DFT (PBE) run on LaAlGe in I41md, (110) surface, 4.6 Å film finished: surface energy γ = 0.93 J m⁻²
DFT (PBE) run on TaTiCN in P4/mmm, Zr substituting for Ti, 1 in 8 finished: lattice parameter a = 3.109 angstrom, c-axis lattice parameter = 4.398 angstrom, average nearest-neighbor distance at the 6-coordinate dopant site = 2.253 angstrom, relative variation of the volume per atom = 1.551 %
r2SCAN+rVV10 run on MnCo2Ni in Pmm2, no. 25, (110)-oriented surface, thickness t = 8.2 Å finished: electronic DOS in a window of about ±0.2 eV centered on the Fermi energy = 0.794 states/eV per atom, degree of spin polarisation around EF = -60.70 %, maximum site-projected spin moment = 3.813 μB
DFT (PBE) run on 3R-molybdenum disulphide, 2D sheet, thickness of 5 layers (remark: doubtful) finished: electron affinity χ = 4.11 eV; vs observed: MoS2 (P63/mmc): electron affinity = 4 eV
DFT (PBE) run on Al5P3As2 in Imm2, no. 44 finished: volume per atom = 21.9 Å3/atom
PW91 run on orthorhombic NaO4Cl, (001)-oriented surface, thickness t = 7.1 Å (remark: doubtful: it includes the strain energy of another functional's geometry) finished: surface energy γ = 0.16 J m⁻²
r2SCAN meta-GGA run on yttrium hexaboride in Pm-3m, no. 221, (111)-oriented surface, thickness t = 11.8 Å (remark: doubtful: it includes the strain energy of another functional's geometry) finished: surface energy γ = 1.40 J m⁻²
r2SCAN+rVV10 run on GeBiSbSe4 in R3m finished: volume per atom = 26.6 Å3/atom
r2SCAN meta-GGA run on BaCu2As2 in I4/mmm, no. 139, (101)-oriented surface, thickness t = 3.9 Å finished: mean nearest-neighbour distance = 2.532 angstrom, height difference between the highest and lowest nuclei in the film = 2.885 angstrom, shortest interatomic distance = 2.356 angstrom
r2SCAN meta-GGA run on Sn4S3Se2Te3 in Pm finished: electronic DOS in a window of about ±0.4 eV centered on the Fermi energy = 0.221 states/eV per atom
DFT (PBEsol) run on Sr2HfZrO6 in I4/m, no. 87 (remark: doubtful: it includes the strain energy of another functional's geometry) finished: mixing enthalpy with respect to I4/mcm SrZrO3 and I4/mcm SrHfO3 = -0.022 meV atom⁻¹
DFT (PBEsol) run on Al4GeO8 in C2/m, no. 12, (001)-oriented surface, thickness t = 22.9 Å (remark: doubtful: it includes the strain energy of another functional's geometry) finished: surface energy γ = 1.95 J m⁻²